Computed values

NiZr in Pnma, no. 62 by DFT (r2SCAN) -> CIELAB lightness L* 79, a* coordinate in CIELAB color space 1, CIELAB yellow-blue coordinate b* 3, CIELAB chroma C* 4
InLaMg2Sn in I4mm, no. 107 by DFT (r2SCAN) -> CIELAB lightness L* 78, a* coordinate in CIELAB color space -1, CIELAB yellow-blue coordinate b* 1, CIELAB chroma C* 2
YMnGe in P4/nmm by DFT (r2SCAN) -> CIELAB lightness L* 75, a* coordinate in CIELAB color space 3, CIELAB yellow-blue coordinate b* 4, CIELAB chroma C* 5
N3Y4 in R-3m, no. 166 by r²SCAN+rVV10 -> CIELAB lightness L* 54, a* coordinate in CIELAB color space 15, CIELAB yellow-blue coordinate b* 18, CIELAB chroma C* 23
CuTi4Zn5 in P4/mmm, no. 123 by DFT (r2SCAN) -> CIELAB lightness L* 76, a* coordinate in CIELAB color space 2, CIELAB yellow-blue coordinate b* -1, CIELAB chroma C* 3
ZrGaAl in Pnma by DFT (r2SCAN) -> CIELAB lightness L* 77, a* coordinate in CIELAB color space 1, CIELAB yellow-blue coordinate b* 0.00, CIELAB chroma C* 1
AlMgNi2 in Fm-3m, no. 225 by DFT (r2SCAN) -> CIELAB lightness L* 73, a* coordinate in CIELAB color space 5, CIELAB yellow-blue coordinate b* 3, CIELAB chroma C* 6
Ir4LaZn8 in I4/mmm, no. 139 by DFT (r2SCAN) -> CIELAB lightness L* 72, a* coordinate in CIELAB color space 9, CIELAB yellow-blue coordinate b* 1, CIELAB chroma C* 9
AuPtSr3 in Cmmm, no. 65 by DFT (r2SCAN) -> CIELAB lightness L* 78, a* coordinate in CIELAB color space -6, CIELAB yellow-blue coordinate b* 29, CIELAB chroma C* 30
AgAu7 in Fm-3m, no. 225 by DFT (r2SCAN) -> CIELAB lightness L* 83, a* coordinate in CIELAB color space 19, CIELAB yellow-blue coordinate b* 24, CIELAB chroma C* 30
AsCaN in P21/m, no. 11 by DFT (r2SCAN) -> CIELAB lightness L* 69, a* coordinate in CIELAB color space -5, CIELAB yellow-blue coordinate b* 8, CIELAB chroma C* 9
NbVW2 in Immm, no. 71 by DFT (r2SCAN) -> CIELAB lightness L* 80, a* coordinate in CIELAB color space 2, CIELAB yellow-blue coordinate b* 2, CIELAB chroma C* 3